First-principles data

w-BN (space group P63mc), neutral N vacancy, 36-atom cell, N-rich by PET-OMat-S (machine-learned potential) → formation energy 5.51 eV